{"compound": "Sc4Mg3Ni", "space_group": "P4/mmm", "method": "DFT (r2SCAN)", "resistivity times mean free path along worst axis [×10⁻¹⁶ Ω m²]": 23.9}
{"compound": "Th2Mn2Ge2C", "space_group": "C2/m", "method": "DFT (r2SCAN)", "resistivity times mean free path along worst axis [×10⁻¹⁶ Ω m²]": 59.4}
{"compound": "strontium platinum tin silicide (Sr2Pt4SnSi3)", "space_group": "P-4m2", "method": "DFT (r2SCAN)", "resistivity times mean free path along worst axis [×10⁻¹⁶ Ω m²]": 46.8}
{"compound": "Y6C2NTe3", "space_group": "C2/m", "method": "DFT (r2SCAN)", "resistivity times mean free path along worst axis [×10⁻¹⁶ Ω m²]": 71.7}
{"compound": "Hf-Rh-Au compound HfRhAu2", "space_group": "Cmcm", "method": "DFT (r2SCAN)", "resistivity times mean free path along worst axis [×10⁻¹⁶ Ω m²]": 22.3}
{"compound": "Mg4In3Bi4", "space_group": "Immm", "method": "r2SCAN+rVV10", "resistivity times mean free path along worst axis [×10⁻¹⁶ Ω m²]": 42.9}
{"compound": "Ni-Rh-Pt compound Ni2RhPt", "space_group": "I4/mmm", "method": "DFT (r2SCAN)", "resistivity times mean free path along worst axis [×10⁻¹⁶ Ω m²]": 6.16, "spin polarisation of current [%]": 8}
{"compound": "Pd5SiSb", "space_group": "P4/mmm", "method": "DFT (r2SCAN)", "resistivity times mean free path along worst axis [×10⁻¹⁶ Ω m²]": 16.8}
{"compound": "SrCaPd2Zn", "space_group": "Imm2", "method": "DFT (r2SCAN)", "resistivity times mean free path along worst axis [×10⁻¹⁶ Ω m²]": 20.5}
{"compound": "LaZrIr2Al", "space_group": "I-4m2", "method": "DFT (r2SCAN)", "resistivity times mean free path along worst axis [×10⁻¹⁶ Ω m²]": 23.7}
{"compound": "protactinium iron silicide (PaFeSi)", "space_group": "Cmcm", "method": "DFT (r2SCAN)", "resistivity times mean free path along worst axis [×10⁻¹⁶ Ω m²]": 20.7}
{"compound": "zirconium germanide (Zr2Ge)", "space_group": "Pnma", "method": "DFT (r2SCAN)", "resistivity times mean free path along worst axis [×10⁻¹⁶ Ω m²]": 31.8, "spin polarisation of current [%]": 12}
{"compound": "Hf-Ni-Pt compound HfNi5Pt6", "space_group": "Cmmm", "method": "DFT (r2SCAN)", "resistivity times mean free path along worst axis [×10⁻¹⁶ Ω m²]": 12.2, "spin polarisation of current [%]": 38}
{"compound": "Zr-Ru-Al compound ZrRuAl5", "space_group": "P4/mmm", "method": "DFT (r2SCAN)", "resistivity times mean free path along worst axis [×10⁻¹⁶ Ω m²]": 16.3}
{"compound": "Rh3B", "space_group": "Cmcm", "method": "DFT (r2SCAN)", "resistivity times mean free path along worst axis [×10⁻¹⁶ Ω m²]": 11.3, "spin polarisation of current [%]": -8}
{"compound": "Pd3NiZrHf2As4", "space_group": "Pm", "method": "DFT (r2SCAN)", "resistivity times mean free path along worst axis [×10⁻¹⁶ Ω m²]": 268}
{"compound": "strontium lanthanum telluride (SrLa4Te5)", "space_group": "I4/mmm", "method": "r2SCAN+rVV10", "resistivity times mean free path along worst axis [×10⁻¹⁶ Ω m²]": 29.4}
{"compound": "lanthanum aluminum silicide (La3Al2Si3)", "space_group": "Cmcm", "method": "DFT (r2SCAN)", "resistivity times mean free path along worst axis [×10⁻¹⁶ Ω m²]": 47.3, "spin polarisation of current [%]": -4}
{"compound": "Li2Nb2OsIrGa2", "space_group": "P-4m2", "method": "DFT (r2SCAN)", "resistivity times mean free path along worst axis [×10⁻¹⁶ Ω m²]": 14.0}
{"compound": "Zr-Sn compound ZrSn", "space_group": "Pnma", "method": "DFT (r2SCAN)", "resistivity times mean free path along worst axis [×10⁻¹⁶ Ω m²]": 57.0}
{"compound": "tantalum tungsten boride (TaWB2)", "space_group": "Pmc21", "method": "DFT (r2SCAN)", "resistivity times mean free path along worst axis [×10⁻¹⁶ Ω m²]": 11.4}
{"compound": "magnesium iron boride (MgFe3B2)", "space_group": "P6422", "method": "DFT (r2SCAN)", "resistivity times mean free path along worst axis [×10⁻¹⁶ Ω m²]": 33.8, "spin polarisation of current [%]": -2}
{"compound": "Ba-Pt-Sn compound BaPt2Sn", "space_group": "Pmmn", "method": "DFT (r2SCAN)", "resistivity times mean free path along worst axis [×10⁻¹⁶ Ω m²]": 104}
{"compound": "lanthanum hafnium nitride (La3HfN4)", "space_group": "Pmn21", "method": "DFT (r2SCAN)", "resistivity times mean free path along worst axis [×10⁻¹⁶ Ω m²]": 148, "spin polarisation of current [%]": 19}
{"compound": "scandium manganese arsenide (ScMn4As2)", "space_group": "P42/mnm", "method": "DFT (r2SCAN)", "resistivity times mean free path along worst axis [×10⁻¹⁶ Ω m²]": 57.3}
{"compound": "scandium ruthenium antimonide (ScRuSb)", "space_group": "P-62m", "method": "DFT (r2SCAN)", "resistivity times mean free path along worst axis [×10⁻¹⁶ Ω m²]": 89.2}
{"compound": "scandium carbide (Sc2C)", "space_group": "P63/mmc", "method": "DFT (r2SCAN)", "resistivity times mean free path along worst axis [×10⁻¹⁶ Ω m²]": 67.2, "spin polarisation of current [%]": 11}
{"compound": "Mn-Fe-Ru compound Mn6FeRu", "space_group": "Cmmm", "method": "DFT (r2SCAN)", "resistivity times mean free path along worst axis [×10⁻¹⁶ Ω m²]": 36.4, "spin polarisation of current [%]": -2}
{"compound": "InCa4GeN2", "space_group": "Amm2", "method": "DFT (r2SCAN)", "resistivity times mean free path along worst axis [×10⁻¹⁶ Ω m²]": 855}
{"compound": "Zr2Pt3Au3", "space_group": "R32", "method": "DFT (r2SCAN)", "resistivity times mean free path along worst axis [×10⁻¹⁶ Ω m²]": 26.5}
{"compound": "Ba-Ag-Ga compound BaAg3Ga", "space_group": "Imma", "method": "DFT (r2SCAN)", "resistivity times mean free path along worst axis [×10⁻¹⁶ Ω m²]": 28.0}
{"compound": "titanium tantalum germanide (Ti2TaGe)", "space_group": "P4/mmm", "method": "DFT (r2SCAN)", "resistivity times mean free path along worst axis [×10⁻¹⁶ Ω m²]": 15.3}